DFT results

r²SCAN ΔSCF on r²SCAN+rVV10 geometries predicts that a C atom (in C6H18HfN3; bonded to 3 H and N; one of 6 alike) of the adsorbed product of the step Hf(NMe2)4 → Hf(NMe2)3* + NMe2* on adsorbate-free Pt (111) facet (coverage 0.94 per nm²) (remark: not checked against measurements; the program warned about the relaxation's electronic state; the product may have lower forms; the hole is probably overscreened in this small cell; a charge-transfer final state, so the main line may lie higher) has a core-level C 1s binding-energy shift (relative to C bonded to 3 H and N in gaseous Hf(NMe2)4, a mean over 8 such atoms, after adding the adsorbate-free surface's work function) of 0.50 eV and a final-state (screening) part of the C 1s shift (relative to C bonded to 3 H and N in gaseous Hf(NMe2)4, a mean over 8 such atoms, after adding the adsorbate-free surface's work function) of -1.38 eV.
r²SCAN ΔSCF on HSE06 geometries gives a C atom (bonded to 3 Si at 1.79 to 1.81 Å; 2.8 Å from the defect's centre; 0.8 Å into the 4H-SiC from the interface) at C on Si's site (charge -1; spin moment 1 μB; 2.3 Å into the 4H-SiC from the interface) in a stack of SiO2 film on (1-100)-oriented 4H-SiC (remark: atoms' shifts narrowly missed their lab check; one small model of the interface; the mean of any spin-split line) a C 1s core-level shift relative to the same atom in the defect-free structure of -2.43 eV.